ZrO2 (P42/nmc), -1.5% uniaxial strain along [001] / r2SCAN / calculated band gap 4.50 eV [experiment: unstrained ZrO2 (tetragonal, P42/nmc): band gap = 5.8 eV]
Cr₅Te₈ (chromium telluride) (P-3m1, no. 164), -2% biaxial strain in the (0001) plane / PET-OMat-S (machine-learned potential) / energy relative to the unstrained cell 5.125 meV/atom / mean in-plane stress, positive in tension -1.505 GPa